DFT results

Task: estimate the WC result for cubic BaTiO₃ (space group Pm3̄m) (remark: doubtful).
Answer: hole mass (harmonic mean over directions) 1.183 m_e

Task: estimate the PBEsol result for GaAlO3 (space group Cm) (at 1.5 GPa) (remark: doubtful).
Answer: hole mass (harmonic mean over directions) 3.760 m_e

Q: What does PBE give for NaLiS2 (space group P63/mmc) (+0.75% biaxial strain in the (0001) plane)?
A: The hole mass (harmonic mean over directions) is 0.782 m_e, the energy relative to the unstrained cell is 0.325 meV/atom and the mean in-plane stress, positive in tension is 0.541 GPa.

Task: estimate the LDA result for ZnSiN₂ (space group P2₁/c) ((001) biaxial strain, ε = -0.5%) (remark: doubtful).
Answer: hole mass (harmonic mean over directions) 1.892 m_e

Q: What does LDA give for SnS (space group Cmcm) (with the lattice vectors of SnSe)?
A: The hole mass (harmonic mean over directions) is 0.166 m_e.
In the lab, unstrained SnS (orthorhombic, Pnma) shows a hole mass of 0.95 m_e (density-of-states).

Q: What does GFN1-xTB (tight binding) give for B₆N₅P (space group R3) ((0001) in-plane biaxial strain of -3.6%, no out-of-plane cell relaxation)?
A: The hole mass (harmonic mean over directions) is 0.997 m_e, the energy relative to the unstrained cell is 52.76 meV/atom and the mean in-plane stress, positive in tension is -37.07 GPa.

Q: What does GLLB-SC give for Ga₅AlP₆ (space group Cm) ((001) biaxial strain, ε = +2%)?
A: The hole mass (harmonic mean over directions) is 0.267 m_e.

Task: estimate the PW91 result for WSSe (space group P6̄m2) ((0001) biaxial strain, ε = -3%).
Answer: hole mass (harmonic mean over directions) 0.674 m_e

Q: What does PBEsol give for CdMnSe2 (space group Cm) (remark: doubtful)?
A: The hole mass (harmonic mean over directions) is 0.974 m_e.

Q: What does LDA give for WMo₃S₃Te₅ (space group Pm)?
A: The hole mass (harmonic mean over directions) is 2.129 m_e.

Q: What does PBE give for NaCu₇O₄ (space group C2/m) (under +3% shear between [010] and [001]) (remark: doubtful)?
A: The hole mass (harmonic mean over directions) is 0.831 m_e.

Q: What does MS2 give for ZrHf₃O₈ (space group I4̄2d)?
A: The hole mass (harmonic mean over directions) is 1.905 m_e.

Task: estimate the PBEsol result for BaPbS2 (space group R-3m) (-3% uniaxial strain along [11-20], other dimensions held) (remark: doubtful).
Answer: hole mass (harmonic mean over directions) 0.335 m_e

Task: estimate the PBEsol result for SnSi₂O₆ (space group C222) (remark: doubtful).
Answer: hole mass (harmonic mean over directions) 1.913 m_e

Q: What does PBE give for Al₇As₆Sb (space group R3m)?
A: The hole mass (harmonic mean over directions) is 0.301 m_e.

Task: estimate the PBE result for Mg₂CdZn₂O₅ (space group R3m).
Answer: hole mass (harmonic mean over directions) 0.929 m_e

Task: estimate the PBEsol result for Al4PAs2Sb (space group Pmm2) (remark: doubtful).
Answer: hole mass (harmonic mean over directions) 0.244 m_e

Task: estimate the PBEsol result for a two-dimensional crystal of CdZnF₄ (remark: doubtful).
Answer: hole mass (harmonic mean over directions) 2.065 m_e

Task: estimate the revTPSS result for SrAl2HfO6 (space group P4/mmm).
Answer: hole mass (harmonic mean over directions) 0.807 m_e

Q: What does AM05 give for MgGaAlO₄ (space group Imma) ((001) biaxial strain, ε = +3%)?
A: The hole mass (harmonic mean over directions) is 1.520 m_e.

Q: What does PBE give for InAl₃O₆ (space group R3)?
A: The hole mass (harmonic mean over directions) is 2.181 m_e.

Task: estimate the rev-vdW-DF2 result for PtBrCl (space group Cc) (+1% biaxial strain in the (010) plane) (remark: doubtful).
Answer: hole mass (harmonic mean over directions) 1.713 m_e

Q: What does r²SCAN give for B1 KF (remark: doubtful)?
A: The hole mass (harmonic mean over directions) is 2.894 m_e.

Task: estimate the optB88-vdW result for InGa₃Se₄ (space group P3m1).
Answer: hole mass (harmonic mean over directions) 0.192 m_e